{"compound": "YZn2Ge", "space_group": "P4/mmm, #123", "method": "r2SCAN", "interband ε2 (3 eV)": 10, "interband ε2 (5 eV)": 5.7}
{"compound": "RbAmO2", "space_group": "P63/mmc", "method": "r2SCAN", "interband ε2 (3 eV)": 1.3, "interband ε2 (5 eV)": 1.6}
{"compound": "La2Ni2Sb", "space_group": "P4/mbm, #127", "method": "r2SCAN", "interband ε2 (3 eV)": 13, "interband ε2 (5 eV)": 8.1}
{"compound": "Sc3Pt5", "space_group": "Cmmm, #65", "method": "r2SCAN", "interband ε2 (0.5 eV)": 75, "interband ε2 (0.75 eV)": 43, "interband ε2 (1 eV)": 34, "interband ε2 (1.25 eV)": 33, "interband ε2 (1.5 eV)": 26, "interband ε2 (2 eV)": 19}
{"compound": "Fr2CuO2", "space_group": "I4/mmm, #139", "method": "r2SCAN+rVV10", "interband ε2 (0.5 eV)": 0.09, "interband ε2 (0.75 eV)": 0.00, "interband ε2 (1 eV)": 0.00, "interband ε2 (1.25 eV)": 0.00, "interband ε2 (1.5 eV)": 2.9, "interband ε2 (2 eV)": 1.0}
{"compound": "SrLaRhO4", "space_group": "I4mm, #107", "method": "r2SCAN", "interband ε2 (3 eV)": 1.4, "interband ε2 (5 eV)": 4.0}
{"compound": "YMg2AgAu4", "space_group": "R-3m, #166", "method": "r2SCAN", "interband ε2 (0.5 eV)": 98, "interband ε2 (0.75 eV)": 60, "interband ε2 (1 eV)": 33, "interband ε2 (1.25 eV)": 23, "interband ε2 (1.5 eV)": 24, "interband ε2 (2 eV)": 12}
{"compound": "Ba3Ca2Au4", "space_group": "C2/m", "method": "r2SCAN", "interband ε2 (0.5 eV)": 65, "interband ε2 (0.75 eV)": 51, "interband ε2 (1 eV)": 34, "interband ε2 (1.25 eV)": 23, "interband ε2 (1.5 eV)": 15, "interband ε2 (2 eV)": 6.3}